Computed values

| Compound | Symmetry | System | Functional | Remark | Result |
|---|---|---|---|---|---|
| FeAl₆ intermetallic | Cmcm | - | EAM (force field) | - | cell volume per atom 16.9 Å3/atom |
| YbAl₂Sb₂ (ytterbium aluminum antimonide) | P-3m1 | - | PET-OMat-S (machine-learned potential) | - | cell volume per atom 25.4 Å3/atom |
| Cr2OSeBr2 | Pmm2 | on the lattice of Cr2OSBr2 | rev-vdW-DF2 | - | maximum spin magnetic moment on a single atom 3.032 Bohr magnetons |
| GeO₂ | I4₁/amd | - | PW91 | - | relative total energy (C2/c phase taken as zero) -12.84 meV/atom |
| ordered WS₁.₅Se₀.₅ | P3m1 | ε_[11-20] = +3%, uniaxial | PBE | - | electron effective mass 0.42 m_e |
| In₄GaAs₂Bi₃ | I-4m2 | - | revPBE+D3(BJ) | doubtful | DOS within ~0.2 eV of EF 0.122 states/eV per atom |
| W4Se7Te | Cm | +1.6% uniaxial strain along [010] | HSE06@PBE | - | computed minimum direct energy gap 1.591 eV |
| WN (tungsten nitride) | P6₃mc | -1.2% equibiaxial strain in (0001) | LDA | - | DOS within ~0.2 eV of EF 0.650 states/eV per atom; Fermi velocity averaged over the Fermi surface 4.142 10⁵ m/s |
| FePtNi₂ intermetallic | Pmma | ε_[100] = +1.2%, uniaxial | RPBE | - | total magnetic moment per atom 1.21 Bohr magnetons per atom |
| Sc2GaAlO6 | R3 | - | SevenNet-l3i5 (machine-learned potential) | - | ΔEf -2.93 eV/atom |
| Ba2LaTaO6 | Pmm2 | at 2 GPa | mBJ | doubtful | hole effective mass mh* harmonically averaged over directions 3.056 m_e |
| rock-salt SnTe | Fm-3m | +3% biaxial strain in the (001) plane | PBEsol | - | E_strain 21.82 meV/atom; mean in-plane stress σ∥ (positive = tensile) 3.455 GPa |